Computed values

formula  space group  case  theory  remark  result  expt.
Sc6Ag4AlIn  I4/mmm, no. 139  -  r2SCAN+rVV10  -  DOS near E_F (about ±0.4 eV) 0.730 states/eV per atom  -
Hf4RhAg  P4/mmm  -  TM  -  DOS near E_F (about ±0.4 eV) 0.595 states/eV per atom  -
Hf4Sn2Bi5Sb  Fmm2, no. 42  -  DFT-HSE06  -  DOS near E_F (about ±0.4 eV) 0.330 states/eV per atom; alloy formation enthalpy from the P-4m2 parent compounds Hf2SnSb3 and Hf2SnBi3 11.72 meV atom⁻¹  -
ZrTi3Te8  R-3m, no. 166  -  DFT (LDA)  doubtful  DOS near E_F (about ±0.4 eV) 0.495 states/eV per atom  -
molybdenum monocarbide  P2_1/m, no. 11  -  r2SCAN-L  -  DOS near E_F (about ±0.4 eV) 0.510 states/eV per atom  -
tungsten disilicide  Fddd, no. 70  -  DFT-r2SCAN  -  DOS near E_F (about ±0.4 eV) 0.277 states/eV per atom; maximum zone-centre vibrational frequency of the computational cell 434.5 cm-1  -
Cd3AlB8  P6/mmm, no. 191  -  DFT (LDA)  -  DOS near E_F (about ±0.4 eV) 0.182 states/eV per atom  -
Zr2N  Pnnm  -  WC  -  DOS near E_F (about ±0.4 eV) 0.531 states/eV per atom  -
rhenium sulfide selenide  P2/m, no. 10  -  DFT (LDA)  -  DOS near E_F (about ±0.4 eV) 0.363 states/eV per atom  -
CaMgRh2O2  Fmmm, no. 69  -  HISS  -  DOS near E_F (about ±0.4 eV) 0.257 states/eV per atom  -
Ti2Ge  Fmmm, no. 69  -  DFT-HSE06  -  DOS near E_F (about ±0.4 eV) 0.736 states/eV per atom  -
Mn2N  Pnnm  -  r2SCAN+rVV10  -  DOS near E_F (about ±0.4 eV) 0.458 states/eV per atom; degree of spin polarisation around E_F 4.67 %; highest spin moment of any atom 2.498 μ_B  Mn2N (ξ-Fe2N type, Pbcn): ordered moment 1.4 μB (for Mn, 230 K, neutron diffraction)
ScNi3Al4  Im-3m, no. 229  -  DFT (LDA)  -  DOS near E_F (about ±0.4 eV) 0.797 states/eV per atom; maximum zone-centre vibrational frequency of the computational cell 479.8 cm-1  -
LaC  I4/mmm, no. 139  -  DFT-PBEsol  -  DOS near E_F (about ±0.4 eV) 0.596 states/eV per atom  -
CuAuAg4  C2/m  -  SOGGA  -  DOS near E_F (about ±0.4 eV) 0.259 states/eV per atom  -
NiPdAu2Sn8  I4/mmm, no. 139  -  HSEsol  -  DOS near E_F (about ±0.4 eV) 0.352 states/eV per atom  -
BaFeRhP2  I-4m2  -  optPBE-vdW  -  DOS near E_F (about ±0.4 eV) 0.539 states/eV per atom  -
Ti6IrSb  Pm-3, no. 200  -  DFT-PBEsol  -  DOS near E_F (about ±0.4 eV) 1.242 states/eV per atom; polycrystalline shear modulus in the Voigt-Reuss-Hill approximation 47.64 GPa; Young's modulus (Voigt–Reuss–Hill average) 129.4 GPa; maximum zone-centre vibrational frequency of the computational cell 318.2 cm-1; alloy formation enthalpy from the Pm-3n parent compounds Ti3Ir and Ti3Sb 3.176 meV atom⁻¹; Poisson's ratio (Voigt–Reuss–Hill average) 0.358  -
3R-NbSe2  R3m  -  DFT (LDA)  -  DOS near E_F (about ±0.4 eV) 0.743 states/eV per atom  -
Ba6InGaO10  I-42m, no. 121  +1.5% biaxial strain in the (001) plane  rev-vdW-DF2  -  DOS near E_F (about ±0.4 eV) 1.089 states/eV per atom  -
HfNb2Ti3N6  P312, no. 149  on the lattice of HfNb2Mo3N6  PBEsol+SOC  -  DOS near E_F (about ±0.4 eV) 0.507 states/eV per atom  -
PtSi2  Cmce, no. 64  -  DFT-PBEsol  -  DOS near E_F (about ±0.4 eV) 0.295 states/eV per atom  -
CuGe2As3  Cc  on the lattice of CuSn2As3  DFT-PBEsol  -  DOS near E_F (about ±0.4 eV) 0.182 states/eV per atom  -
HfZrMo3Cr  R3m, no. 160  -  WC  -  DOS near E_F (about ±0.4 eV) 0.671 states/eV per atom; alloy formation enthalpy from the R-3m parent compounds Hf2Mo3Cr and Zr2Mo3Cr 0.498 meV atom⁻¹  -